Simulation summary

| crystal | space group | case | functional | remark | result |
|---|---|---|---|---|---|
| rhombohedral PbHg3ZnTe5 | R3m | lattice fixed to that of CdHg3ZnTe5 | hybrid DFT (HSE06) | - | calculated band gap 0.7 eV |
| monoclinic ordered Mg0.6Zn0.4O | C2/m | ε_biax = +1.5% in the (010) plane, all other strains zero | DFT (r2SCAN) | without LO-TO splitting | highest zone-center phonon frequency 553 cm-1 |
| monoclinic MgPb5SSe5 | P2/m | ε_biax = +4.5% in the (001) plane | hybrid DFT (HSE06) | - | volume 29 Å³/atom |
| tetragonal MgCu2SnTe4 | I-42m | - | AK13 | - | hole mass (harmonic mean over directions) 0.293 m_e |
| monoclinic Li3BrICl | Cc | - | DFT (r2SCAN) | - | highest zone-centre vibration of the computed cell 365.5 cm⁻¹; energy of mixing from Li3BrI2 and Li3BrCl2 in the Imm2 structure 8.543 meV/atom |
| cubic Ti3In | Pm-3n | - | DFT (r2SCAN) | - | volume 18 Å³/atom |
| Ir2CuSn | Fm-3m | - | DFT (PBEsol) | - | bulk modulus 237 GPa |
| cubic LaPdSb | F-43m | - | DFT (PBEsol) | - | mean electron effective mass 0.42 m_e |
| trigonal Ba3O2Se | P-3m1 | - | DFT (PBEsol) | - | volume 25 Å³/atom |
| trigonal BaTiNb2O8 | P-3m1 | - | r2SCAN+rVV10 | doubtful | hole mass (harmonic mean over directions) 3.700 m_e |
| trigonal Mg2SiO4 (magnesium orthosilicate) | P-3m1 | uniaxial strain ∥ [1-100]: -2.4% | DFT (PBEsol) | - | energy relative to the unstrained cell 2.773 meV/atom; uniaxial stress, positive in tension -3.636 GPa |
| Sc6Al2O | Fm-3m | - | DFT (r2SCAN) | without LO-TO splitting | highest zone-center phonon frequency 436 cm-1 |
| tetragonal WSi | P4/nmm | uniaxial strain ∥ [100]: -1% | PET-OMAD-S (machine-learned potential) | - | volume 14 Å³/atom |
| monoclinic Cs4H4TeSSe2 | Cm | - | DFT (LDA) | - | mean electron effective mass 0.35 m_e |
| tetragonal WPtRh | I4mm | - | DFT (r2SCAN) | - | resistivity times mean free path, ρλ (along c) 18.03 10⁻¹⁶ Ω m² |
| triclinic K3ZnF6 | P-1 | ε_biax = +1.5% in the (001) plane | DFT (r2SCAN) | - | lattice constant a 6.078 Å; lattice constant b 6.085 Å; lattice constant c 6.122 Å; density 3.005 g/cm³; mean distance to the nearest neighbour 2.142 Å; shortest distance from F to its first shell of neighbours 1.931 Å |